First-principles data

Ba₇MgIr₈F₄₈ [P1̄, #2]
functional: DFT (r2SCAN)
bulk modulus B: 37 GPa

Sr₂Sc₇Hf₂In₃C₃O₂ [Pmm2, #25]
functional: DFT (r2SCAN)
remark: the magnetic order is undecided
site magnetic moment (max.): 0.05 μB
magnetization: 0.01 T
magnitude of the spin polarisation P at the Fermi energy: 13 %

GeRuO₄ [Cmmm, #65], (100) face
functional: DFT (r2SCAN)
surface energy per unit area: 1.23 J m-2

Lu₆MgPt₇ [R3̄, #148], (213̄0) face
functional: DFT (r2SCAN)
work function Φ: 3.45 eV

Hf₂Zr₅B₄N₄ [R3̄m, #166]
functional: DFT (r2SCAN)
E_f: -1.47 eV/atom

Sc4GeSe3 [I4/mmm]
functional: r2SCAN+rVV10
crystal density: 5.00 g cm⁻³
energy relative to competing phases: -3 meV/atom
crystal binding energy relative to isolated atoms: 5.32 eV/atom
electronic DOS g(EF): 0.40 per eV per atom

beta-InGaO₃, (100) face
functional: DFT (r2SCAN)
surface energy per unit area: 0.59 J m-2

BaZr₁₂Al₂Ge [Cmcm, #63]
functional: DFT (r2SCAN)
bulk modulus B: 59 GPa